DFT results

second transition state in the aqueous oxidation of the Si-Ge bond of SiHF2-GeH3 (a cluster model of SiGe) by peracetic acid, 3 further explicit waters, etchant at 1 mol/L, multistep oxidation; at this point: Ge-O forms, Si-Ge breaks, O-O breaks and H transfer
functional: ωB97M-V/SMD//B3LYP-D4
Si-Ge Wiberg bond order (bond to the leaving group): 0.72
intrinsic atomic orbital charge on the central Si: 1.41 e
intrinsic atomic orbital charge on the leaving Ge: 0.14 e

second transition state in the aqueous oxidation of the Si-Ge bond of SiH2F-GeH3 (a cluster model of SiGe) by HO2⁻, 3 further explicit waters, etchant at 1 mol/L, multistep oxidation; at this point: Ge-O forms, Si-Ge breaks and O-O breaks
functional: ωB97M-V/SMD//B3LYP-D4
Si-Ge Wiberg bond order (bond to the leaving group): 0.65
intrinsic atomic orbital charge on the central Si: 1.13 e
intrinsic atomic orbital charge on the leaving Ge: 0.10 e

first saddle point on the reaction path for Si–Ge bond rupture by HF in water-solvated Si(OH)$_{3}$-GeH$_{3}$ (cluster model for SiGe), 3 further explicit waters, etchant at 1 mol/L, associative path; at this point: Si-F forms and 2 H transfers
functional: ωB97M-V/SMD//B3LYP-D4
Si-Ge Wiberg bond order (bond to the leaving group): 0.85
intrinsic atomic orbital charge on the central Si: 1.58 e
intrinsic atomic orbital charge on the leaving Ge: 0.10 e
Si-F Wiberg bond order (forming bond): 0.33

the first transition state in the aqueous cleavage of the Si-Ge bond of SiH-Ge at a corner of a ten-atom cage cut from silicon and capped with H, as on a (111) face, with Si elsewhere (a cluster model of SiGe) by OH⁻, 3 further explicit waters, etchant at 1 mol/L, direct path with no adduct; at this point: Si-O forms, Si-Ge breaks and H transfer
functional: ωB97M-V/SMD//B3LYP-D4
Si-Ge Wiberg bond order (bond to the leaving group): 0.79
intrinsic atomic orbital charge on the central Si: 0.29 e
intrinsic atomic orbital charge on the leaving Ge: -0.06 e
Si-O Wiberg bond order (forming bond): 0.21

first transition state (TS1) in the aqueous reaction of F⁻ with SiH$_{3}$-GeH$_{3}$ (SiGe model cluster, Si-Ge scission), 3 further explicit waters, etchant at 1 mol/L, associative path; at this point: Si-F forms
functional: ωB97M-V/SMD//B3LYP-D4
Si-Ge Wiberg bond order (bond to the leaving group): 0.89
intrinsic atomic orbital charge on the central Si: 0.58 e
intrinsic atomic orbital charge on the leaving Ge: 0.10 e
Si-F Wiberg bond order (forming bond): 0.17

TS2 of the aqueous SiH$_{2}$(OH)-Ge(SiH$_{3}$)$_{3}$ + H2O reaction (Si–Ge cleavage, cluster model of SiGe), 3 further explicit waters, in pure water, associative path; at this point: Si-Ge breaks and H transfer
functional: ωB97M-V/SMD//B3LYP-D4
Si-Ge Wiberg bond order (bond to the leaving group): 0.18
intrinsic atomic orbital charge on the central Si: 1.31 e
intrinsic atomic orbital charge on the leaving Ge: -0.58 e

the intermediate in the aqueous oxidation of the Si-Ge bond of SiH-Ge at a corner of a ten-atom cage cut from silicon and capped with H, as on a (111) face, with Si elsewhere (a cluster model of SiGe) by HO2⁻, 3 further explicit waters, etchant at 1 mol/L, multistep oxidation; at this point: adduct
functional: ωB97M-V/SMD//B3LYP-D4
Si-Ge Wiberg bond order (bond to the leaving group): 0.43
intrinsic atomic orbital charge on the central Si: 0.52 e
intrinsic atomic orbital charge on the leaving Ge: -0.25 e
Si-O Wiberg bond order (new bond): 0.49

the second intermediate in the aqueous cleavage of the Si-Ge bond of SiH2(GeH3)-GeH3 (a cluster model of SiGe) by F⁻, 3 further explicit waters, etchant at 1 mol/L, associative path; at this point: with the bond broken and a new group on the center
functional: ωB97M-V/SMD//B3LYP-D4
Si-Ge Wiberg bond order (bond to the leaving group): 0.07
intrinsic atomic orbital charge on the central Si: 0.86 e
intrinsic atomic orbital charge on the leaving Ge: -0.32 e
Si-F Wiberg bond order (new bond): 0.53

second transition state in the aqueous oxidation of the Si-Ge bond of Si(GeH3)2F-GeH3 (a cluster model of SiGe) by peracetic acid, 3 further explicit waters, etchant at 1 mol/L, multistep oxidation; at this point: Ge-O forms, Si-Ge breaks, O-O breaks and 2 H transfers
functional: ωB97M-V/SMD//B3LYP-D4
Si-Ge Wiberg bond order (bond to the leaving group): 0.71
intrinsic atomic orbital charge on the central Si: 0.83 e
intrinsic atomic orbital charge on the leaving Ge: 0.23 e

second transition state in the aqueous oxidation of the Si-Ge bond of SiH2(GeH3)-GeH3 (a cluster model of SiGe) by H2O2 with NH3, 3 further explicit waters, etchant at 1 mol/L, its parts already together, multistep oxidation; at this point: Ge-O forms, Si-Ge breaks, O-O breaks and 2 H transfers
functional: ωB97M-V/SMD//B3LYP-D4
Si-Ge Wiberg bond order (bond to the leaving group): 0.56
intrinsic atomic orbital charge on the central Si: 0.65 e
intrinsic atomic orbital charge on the leaving Ge: 0.05 e

transition state in the aqueous oxidation of the Si-Ge bond of SiH2(GeH3)-GeH3 (a cluster model of SiGe) by H2O2 with H3O⁺, 3 further explicit waters, etchant at 1 mol/L, its parts already together, one-step oxidation; at this point: Si-O forms, Ge-O forms, Si-Ge breaks, O-O breaks and 2 H transfers
functional: ωB97M-V/SMD//B3LYP-D4
Si-Ge Wiberg bond order (bond to the leaving group): 0.82
intrinsic atomic orbital charge on the central Si: 0.56 e
intrinsic atomic orbital charge on the leaving Ge: 0.19 e
Si-O Wiberg bond order (forming bond): 0.37

second intermediate in the aqueous cleavage of the Si-Ge bond of Si(GeH3)3-GeH3 (a cluster model of SiGe) by F⁻, 3 further explicit waters, etchant at 1 mol/L, associative path; at this point: with the bond broken and a new group on the center
functional: ωB97M-V/SMD//B3LYP-D4
Si-Ge Wiberg bond order (bond to the leaving group): 0.06
intrinsic atomic orbital charge on the central Si: 0.62 e
intrinsic atomic orbital charge on the leaving Ge: -0.32 e
Si-F Wiberg bond order (new bond): 0.53

second transition state in the aqueous cleavage of the Si-Ge bond of Si(OSiH3)3-GeH3 (a cluster model of SiGe under its native oxide) by F⁻, 3 further explicit waters, etchant at 1 mol/L, associative path; at this point: Si-Ge breaks
functional: ωB97M-V/SMD//B3LYP-D4
Si-Ge Wiberg bond order (bond to the leaving group): 0.33
intrinsic atomic orbital charge on the central Si: 1.85 e
intrinsic atomic orbital charge on the leaving Ge: -0.25 e

first intermediate for Si-Ge bond breaking with aqueous OH⁻ as the etching species (SiGe represented by the SiH(OH)$_{2}$-GeH$_{3}$ cluster), 3 further explicit waters, etchant at 1 mol/L, associative path; at this point: adduct
functional: ωB97M-V/SMD//B3LYP-D4
Si-Ge Wiberg bond order (bond to the leaving group): 0.83
intrinsic atomic orbital charge on the central Si: 1.32 e
intrinsic atomic orbital charge on the leaving Ge: 0.06 e

the third transition state in the aqueous cleavage of the Si-Ge bond of SiH2(GeH3)-GeH3 (a cluster model of SiGe) by H2F3⁻, 3 further explicit waters, etchant at 1 mol/L, associative path; at this point: 4 H transfers
functional: ωB97M-V/SMD//B3LYP-D4
Si-Ge Wiberg bond order (bond to the leaving group): 0.04
intrinsic atomic orbital charge on the central Si: 0.90 e
intrinsic atomic orbital charge on the leaving Ge: -0.12 e

intermediate in the aqueous oxidation of the Si-Ge bond of Si(OSiH3)3-GeH3 (a cluster model of SiGe under its native oxide) by peracetic acid, 3 further explicit waters, etchant at 1 mol/L, multistep oxidation; at this point: adduct
functional: ωB97M-V/SMD//B3LYP-D4
Si-Ge Wiberg bond order (bond to the leaving group): 0.81
intrinsic atomic orbital charge on the central Si: 1.52 e
intrinsic atomic orbital charge on the leaving Ge: 0.14 e

first transition state in the aqueous oxidation of the Si-Ge bond of SiH2(OH)-Ge(SiH3)3 (a cluster model of SiGe) by peracetic acid, 3 further explicit waters, etchant at 1 mol/L, multistep oxidation; at this point: Si-O forms and H transfer
functional: ωB97M-V/SMD//B3LYP-D4
Si-Ge Wiberg bond order (bond to the leaving group): 0.89
intrinsic atomic orbital charge on the central Si: 0.94 e
intrinsic atomic orbital charge on the leaving Ge: -0.34 e
Si-O Wiberg bond order (forming bond): 0.30

first intermediate of Si–Ge bond scission in Si(GeH$_{3}$)(OH)$_{2}$-GeH$_{3}$ (SiGe cluster model) by NH$_{3}$ in water, 3 further explicit waters, etchant at 1 mol/L, associative path; at this point: adduct
functional: ωB97M-V/SMD//B3LYP-D4
Si-Ge Wiberg bond order (bond to the leaving group): 0.89
intrinsic atomic orbital charge on the central Si: 1.13 e
intrinsic atomic orbital charge on the leaving Ge: 0.14 e
Si-N Wiberg bond order (new bond): 0.32

second transition state in the aqueous oxidation of the Si-Ge bond of Si(GeH3)(OH)2-GeH3 (a cluster model of SiGe) by H2O2 with H3O⁺, 3 further explicit waters, etchant at 1 mol/L, its parts already together, multistep oxidation; at this point: Ge-O forms, Si-Ge breaks, O-O breaks and H transfer
functional: ωB97M-V/SMD//B3LYP-D4
Si-Ge Wiberg bond order (bond to the leaving group): 0.68
intrinsic atomic orbital charge on the central Si: 1.24 e
intrinsic atomic orbital charge on the leaving Ge: 0.12 e

first transition state in the aqueous oxidation of the Si-Ge bond of SiH(GeH3)(OH)-GeH3 (a cluster model of SiGe) by HO2⁻, 3 further explicit waters, etchant at 1 mol/L, multistep oxidation; at this point: Si-O forms
functional: ωB97M-V/SMD//B3LYP-D4
Si-Ge Wiberg bond order (bond to the leaving group): 0.93
intrinsic atomic orbital charge on the central Si: 0.79 e
intrinsic atomic orbital charge on the leaving Ge: 0.17 e
Si-O Wiberg bond order (forming bond): 0.16

first transition state in the aqueous oxidation of the Si-Ge bond of Si(GeH3)(OH)2-GeH3 (a cluster model of SiGe) by H2O2 with H3O⁺, 3 further explicit waters, etchant at 1 mol/L, its parts already together, multistep oxidation; at this point: Si-O forms and 2 H transfers
functional: ωB97M-V/SMD//B3LYP-D4
Si-Ge Wiberg bond order (bond to the leaving group): 0.92
intrinsic atomic orbital charge on the central Si: 1.07 e
intrinsic atomic orbital charge on the leaving Ge: 0.18 e
Si-O Wiberg bond order (forming bond): 0.22

intermediate in the aqueous oxidation of the Si-Ge bond of Si(GeH3)2(OH)-GeH3 (a cluster model of SiGe) by peracetic acid, 3 further explicit waters, etchant at 1 mol/L, multistep oxidation; at this point: adduct
functional: ωB97M-V/SMD//B3LYP-D4
Si-Ge Wiberg bond order (bond to the leaving group): 0.86
intrinsic atomic orbital charge on the central Si: 0.83 e
intrinsic atomic orbital charge on the leaving Ge: 0.16 e

solute Si(OSiH$_{3}$)$_{2}$(GeH$_{3}$)-GeH$_{3}$ in liquid H2O, before any attack on the bond shown by the dash
functional: ωB97M-V/SMD//B3LYP-D4
Si-Ge Wiberg bond order (bond to the leaving group): 0.92
intrinsic atomic orbital charge on the central Si: 1.13 e
intrinsic atomic orbital charge on the leaving Ge: 0.18 e
HOMO energy: -8.925 eV
LUMO energy (may be a diffuse state): 0.889 eV

third transition state in the aqueous cleavage of the Si-Ge bond of SiHF2-GeH3 (a cluster model of SiGe) by F⁻, 3 further explicit waters, etchant at 1 mol/L, associative path; at this point: Si-Ge breaks
functional: ωB97M-V/SMD//B3LYP-D4
Si-Ge Wiberg bond order (bond to the leaving group): 0.19
intrinsic atomic orbital charge on the central Si: 1.72 e
intrinsic atomic orbital charge on the leaving Ge: -0.33 e